Simulation summary

We ran vdW-DF2 on the (11-20) face of RbNaHg2Br6 (R-3, rhombohedral) (7.1 Å slab) (remark: doubtful: the cells may differ in a second way, such as a distortion that only some of them made, so their differences needn't come from the stated change) and found that its ionization energy is 6.92 eV.
We ran r2SCAN on the (010) face of AuSbS2 (P-1, triclinic) (11.6 Å slab) and found that its ionization energy is 5.47 eV.
We ran r²SCAN+D3(BJ) on a free-standing 2D crystal of RaGa2Br6 (R3, rhombohedral) (1-layer) and found that its ionization energy is 7.03 eV.
We ran r2SCAN on the (100) face of Mg4MnSTe4 (I-4, tetragonal) (14.7 Å slab) and found that its ionization energy is 5.28 eV.
We ran HSE06 on the (100) face of HfSnGe2O8 (Cmmm, orthorhombic) (9.7 Å slab) and found that its ionization energy is 8.81 eV.
We ran HSE06 on the (100) face of Ba2ZnAsSb (P2_1/m, monoclinic) (14.9 Å slab) and found that its ionization energy is 3.31 eV.
We ran HISS on the (010) face of Cs2BaI4 (C2/m, monoclinic) (5.1 Å slab) and found that its ionization energy is 7.05 eV.
We ran HSE06 on the (010) surface of In2AlNP2 (Imm2) (3.9 Å film) and found that its ionization energy is 4.92 eV.
We ran HISS on the (010) face of SrYAgSTe2 (Cmcm, orthorhombic) (7.1 Å slab) and found that its ionization energy is 4.47 eV.
We ran PBEsol on the (010) face of CuSnSbSe3 (P2_1/m, monoclinic) (10.0 Å slab) and found that its ionization energy is 4.82 eV.
When the (110) surface of Pb3Sn2SeTe4 (I4/mmm) (12.6 Å film) is calculated with optPBE-vdW, the ionization energy is 4.38 eV.
When the (11-20) face of LiBaInCl6 (P312, trigonal) (9.9 Å slab) is calculated with BEEF-vdW, the ionization energy is 7.57 eV.
We ran HSE06 on the (110) face of Mg2V2O7 (C2/m, monoclinic) (10.1 Å slab) and found that its ionization energy is 8.64 eV.
We ran PBEsol on the (110) face of K2NaCrH6 (Fm-3m, cubic) (11.4 Å slab) and found that its ionization energy is 4.09 eV.
We ran HSE06 on the (100) face of KNaGdTaO5 (P4/nmm, tetragonal) (8.5 Å slab) and found that its ionization energy is 4.97 eV.
When the (11-20) surface of ZnO (R3m) (4.8 Å film) is calculated with HSE06, the ionization energy is 6.77 eV. Experimentally, ZnO (P63mc) has an ionisation energy of 7.47 eV (valence band maximum relative to vacuum).
When the (100) surface of Hg3ZnTe4 (I-42m) (6.4 Å film) is calculated with r2SCAN (remark: doubtful: the cells may differ in a second way, such as a distortion that only some of them made, so their differences needn't come from the stated change), the ionization energy is 5.61 eV.
We ran AM05 on the (001) face of GeTe2 (C2/c, monoclinic) (20.1 Å slab) and found that its ionization energy is 5.15 eV.
When a substitutional Te impurity at the Se site (Te_{Se}) in a sheet of ScAgP2Se6 (1/18 substitution) is calculated with HISS, the ionization energy is 6.50 eV.
When a free-standing 2D crystal of Sb4SeTe5 (P2/m, monoclinic) (number of layers: 2) is calculated with LDA, the ionization energy is 4.88 eV.
When the (100) face of LiAs (P2_1/c, monoclinic) (10.2 Å slab) is calculated with WC, the ionization energy is 3.67 eV.
We ran rSCAN on a sheet of Ge2STe (Pmc21) (4 layers) (remark: doubtful) and found that its ionization energy is 4.10 eV.
When the (11-20) surface of MgLa2MnO6 (R-3) (11.0 Å film) is calculated with HSE06, the ionization energy is 6.98 eV.
We ran LDA+U+SOC on the (0001) surface of NiGeO3 (R-3) (4.5 Å film) and found that its ionization energy is 6.28 eV.